Computed values

* La6SiP2S3 (space group C2/m), neutral P vacancy, 36-atom cell: r2SCAN mean radial shift ⟨Δr⟩ of the defect's first neighbours (negative if inward) 0.071 Å, largest displacement of a host atom 0.079 Å
* Ag$_6$NbS$_8$Ta (space group P$\bar{4}$m2), Vac$_{S}^{0}$ center (next to 3 Ag and 1 Nb), supercell size: 32 atoms: r2SCAN mean radial shift ⟨Δr⟩ of the defect's first neighbours (negative if inward) -0.557 Å, largest displacement of a host atom 0.836 Å
* MgLa2Rh4Si3 (space group P-4m2), neutral Si vacancy (5-fold site), 30-atom cell: r2SCAN mean radial shift ⟨Δr⟩ of the defect's first neighbours (negative if inward) 0.067 Å, largest displacement of a host atom 0.303 Å
* Te$_4$Ti$_5$ (space group I4/m), Vac$_{Te}^{0}$ center, supercell size: 27 atoms: r2SCAN mean radial shift ⟨Δr⟩ of the defect's first neighbours (negative if inward) 0.019 Å, largest displacement of a host atom 0.142 Å
* Ca6AuAg (space group I4/mmm), neutral Ca vacancy (13-fold site), 32-atom cell: r2SCAN mean radial shift ⟨Δr⟩ of the defect's first neighbours (negative if inward) -0.011 Å, largest displacement of a host atom 0.610 Å
* Fe$_4$PdPt$_3$ (space group P4/mmm), Vac$_{Fe}^{0}$ center, supercell size: 32 atoms: PBEsol mean radial shift ⟨Δr⟩ of the defect's first neighbours (negative if inward) -0.013 Å, largest displacement of a host atom 0.046 Å
* Pt3NiCuAl7 (space group Amm2), neutral Pt vacancy (next to 7 Al and 1 Ni), 24-atom cell: r2SCAN mean radial shift ⟨Δr⟩ of the defect's first neighbours (negative if inward) -0.064 Å, largest displacement of a host atom 0.340 Å
* AgAlCd$_2$Se$_4$ (space group I$\bar{4}$2m), Vac$_{Al}^{0}$ center, supercell size: 32 atoms: r2SCAN mean radial shift ⟨Δr⟩ of the defect's first neighbours (negative if inward) -0.068 Å, largest displacement of a host atom 0.183 Å
* CdZn5O6 (space group C222), neutral Zn vacancy (site 2 of 3), 24-atom cell: r2SCAN mean radial shift ⟨Δr⟩ of the defect's first neighbours (negative if inward) 0.248 Å, largest displacement of a host atom 0.274 Å
* Ga$_6$HfMo (space group P4/mmm), Vac$_{Mo}^{0}$ center, supercell size: 32 atoms: r2SCAN mean radial shift ⟨Δr⟩ of the defect's first neighbours (negative if inward) -0.051 Å, largest displacement of a host atom 0.122 Å
* SnCl2 (space group C2/m), neutral Sn vacancy (6-fold site), 27-atom cell: rVV10 mean radial shift ⟨Δr⟩ of the defect's first neighbours (negative if inward) -0.086 Å, largest displacement of a host atom 0.474 Å
* AsCu$_2$K$_4$Sb (space group Amm2), As$_{Cu}^{0}$ center, supercell size: 32 atoms: r2SCAN mean radial shift ⟨Δr⟩ of the defect's first neighbours (negative if inward) -0.034 Å, largest displacement of a host atom 0.301 Å
* Nb$_3$Ti (space group Fm$\bar{3}$m), Vac$_{Nb}^{0}$ center (next to 4 Nb and 4 Ti), supercell size: 32 atoms: r2SCAN mean radial shift ⟨Δr⟩ of the defect's first neighbours (negative if inward) -0.166 Å, largest displacement of a host atom 0.242 Å
* GeHfTi (space group P31m), Vac$_{Ge}^{0}$ center (next to 6 Hf and 3 Ti), supercell size: 27 atoms: r2SCAN mean radial shift ⟨Δr⟩ of the defect's first neighbours (negative if inward) 0.001 Å, largest displacement of a host atom 0.084 Å
* C$_6$Hf$_2$Si$_3$W (space group P3m1), C$_{Si}^{0}$ center (site 1 of 3), supercell size: 36 atoms: r2SCAN mean radial shift ⟨Δr⟩ of the defect's first neighbours (negative if inward) -0.238 Å, largest displacement of a host atom 0.253 Å
* S$_4$Se$_6$Sn$_4$Zr (space group P3m1), Vac$_{Se}^{0}$ center (site 5 of 6), supercell size: 45 atoms: r2SCAN+D3(BJ) mean radial shift ⟨Δr⟩ of the defect's first neighbours (negative if inward) 0.364 Å, largest displacement of a host atom 0.384 Å